First-principles data

formula; space group; functional; remark; result
monoclinic CaUGe₂O₇; C2, No. 5; r²SCAN+U; -; "hole mass (at 3° from c) 11 m_e; hole mass (along b) 46 m_e"
triclinic Ag₄HgCl₇; P1̄, No. 2; r²SCAN+rVV10; -; bulk modulus 32 GPa
inverse Heusler Mn₂NiGa; F4̄3m, No. 216; DFT (r2SCAN); -; "interband ε2 (3 eV) 19; interband ε2 (5 eV) 9.9"
La6CO2N3; C2/m; DFT (r2SCAN); -; "plasma frequency 3.02 eV; rms Fermi velocity 5.98 ×10⁵ m/s; resistivity times mean free path 32.9 ×10⁻¹⁶ Ω m²; lowest plasma frequency 2.83 eV; highest plasma frequency 3.29 eV; resistivity times mean free path along best axis 28.3 ×10⁻¹⁶ Ω m²"
trigonal Y₂PdPt₃Al₂; P3m1, No. 156; DFT (r2SCAN); metallic, and in good metals electrons carry most of the heat; "electronic thermal conductivity by Wiedemann Franz at 300 K 38 W/(m K); bulk over shear modulus 2.76; longitudinal sound speed 4.33 km/s; transverse sound speed 2.14 km/s; mean sound speed 2.40 km/s; Debye temperature 270 K; minimum lattice thermal conductivity 0.68 W/(m K)"
triclinic C₁₅H₁₀F₆S₂; P1̄, No. 2; r²SCAN+rVV10; -; "energy above hull 256 meV/atom; cohesive energy 4.95 eV/atom; density 1.71 g/cm³"
monoclinic Al₃CrO₆; Pc, No. 7; r²SCAN+U; -; "mean Bader basin volume (Al) 3.2 Å³; mean Bader basin volume (Cr) 7.5 Å³; mean Bader basin volume (O) 11.9 Å³"
tetragonal LaMnNiGe₂; I4̄m2, No. 119; DFT (r2SCAN); -; "plasma frequency 3.73 eV; rms Fermi velocity 5.27 ×10⁵ m/s; resistivity times mean free path 21.2 ×10⁻¹⁶ Ω m²; lowest plasma frequency 3.32 eV; highest plasma frequency 4.43 eV; resistivity times mean free path along best axis 16.2 ×10⁻¹⁶ Ω m²"